- MoFeCoPb [F-43m]: PBEsol+DMFT largest lasting moment of a d shell in the paramagnet 1.650 μB, largest instantaneous moment of a d shell 2.184 μB
- Ti₃Ga [P6₃/mmc, hexagonal], constrained to the Ti₃Sn lattice: PBEsol+DMFT largest lasting moment of a d shell in the paramagnet 0.215 μB, largest instantaneous moment of a d shell 1.679 μB, mass enhancement of the quasiparticles 1.281
- WC-type MoP, biaxial ε∥ = +3%, (112̄0) plane: PBEsol+DMFT largest lasting moment of a d shell in the paramagnet 0.100 μB, largest instantaneous moment of a d shell 1.729 μB, mass enhancement of the quasiparticles 1.099
- Co₃Rh [Pm3̄m, cubic]: PBEsol+DMFT largest lasting moment of a d shell in the paramagnet 0.894 μB, largest instantaneous moment of a d shell 1.690 μB, mass enhancement of the quasiparticles 2.320
- MnCu₈ [I4/mmm, tetragonal]: PBEsol+DMFT (remark: not the ground state) largest lasting moment of a d shell in the paramagnet 3.579 μB, largest instantaneous moment of a d shell 3.701 μB
- Sr₂MnZnO₂Te₂ [Cm, monoclinic]: PBEsol+DMFT largest lasting moment of a d shell in the paramagnet 4.749 μB, largest instantaneous moment of a d shell 4.776 μB
- NiMoO₃ [R3̄, rhombohedral], biaxial ε∥ = -2%, (0001) plane: PBEsol+DMFT largest lasting moment of a d shell in the paramagnet 1.684 μB, largest instantaneous moment of a d shell 1.818 μB
- hexagonal RhB: PBEsol+DMFT largest lasting moment of a d shell in the paramagnet 0.041 μB, largest instantaneous moment of a d shell 1.255 μB, mass enhancement of the quasiparticles 1.056
- BaMnNiSb₂ [F222, orthorhombic]: PBEsol+DMFT largest lasting moment of a d shell in the paramagnet 3.319 μB, largest instantaneous moment of a d shell 3.492 μB
- RhNi3 [I4/mmm], on the lattice of CoNi3: PBEsol+DMFT largest lasting moment of a d shell in the paramagnet 0.220 μB, largest instantaneous moment of a d shell 1.224 μB, mass enhancement of the quasiparticles 1.663
- FeNi₂MgN [P4/mmm, tetragonal]: PBEsol+DMFT largest lasting moment of a d shell in the paramagnet 1.962 μB, largest instantaneous moment of a d shell 2.348 μB
- Fe₃GaAl₂ [P4/mmm, tetragonal]: PBEsol+DMFT largest lasting moment of a d shell in the paramagnet 0.657 μB, largest instantaneous moment of a d shell 1.772 μB, mass enhancement of the quasiparticles 1.774